DFT results

At the transition-state theory on r2SCAN+rVV10 level, the reaction HfCp(NMe2)3 → C11H22HfN3* + H* (by C-H scission; HfCp(NMe2)3 = (cyclopentadienyl)tris(dimethylamido)hafnium) at a full inhibitor layer of trimethoxy(propyl)silane (bound by Si(nPr)(OMe)3 → SiC5H13O2* + CH2O* + ½ H2; 2.0 per nm²), less one molecule per cell, on bare tungsten(110) (A = 1.48 nm², P = 10 Pa) (remark: not checked against measurements; the reference layer relaxed to a lower form; with estimated vibrations) shows a Arrhenius activation energy of the reaction from the adsorbed state (250 °C) of 0.55 eV, a log10 of the prefactor of the reaction from the adsorbed state in s⁻¹ (250 °C) of 13.1, a log10 of the rate constant of the reaction from the adsorbed state in s⁻¹ (250 °C) of 7.8, a log10 of the reverse rate constant in s⁻¹ (250 °C) of 1.6 and a log10 of the reaction probability per collision (250 °C) of 0.0.